Calculated properties

compound & system & theory & distance between the film's outermost nuclei other than H [Å] & shortest distance between two atoms other than H [Å] \\
\hline
Ge & (001)-oriented surface, H-terminated 8.5 Å slab & r2SCAN & 6.982 & 2.433 \\